At the r2SCAN+rVV10 level, ZnEt2 adsorbed on bare bixbyite Y2O3(111) (coverage 0.52 per nm², intact) shows a minimum C-Y distance between adsorbate C and surface Y of 2.89 Å, a minimum Zn-O distance between adsorbate Zn and surface O of 2.02 Å, a largest-magnitude change in Zn-C bond length on adsorption (signed) of 0.082 Å and a largest-magnitude change in C-H bond length on adsorption (signed) of 0.011 Å.